Computed values

When Fe3Co2Ni [P4/mmm] (+5.4% shear strain between [100] and [001]) is calculated with r2SCAN, the avg. NN distance rNN is 2.408 Å, the shortest Co nearest-neighbour distance is 2.404 Å and the longest Co–X distance (X = first-shell neighbor) is 2.859 Å.
When Ba₂HgB₂O₆ [R-3m, #166] (under an applied pressure of 5 GPa) is calculated with PBE0@PBE, the calculated lowest direct band-gap energy E_dir is 4.178 eV.